## KMn2AsTe [I4mm]
the RPA on the spins' coupling (on r²SCAN+U's orbitals) results
E_AFM − EFM (RPA): -306 meV per magnetic atom
RPA superexchange coupling across one anion: -76.4 meV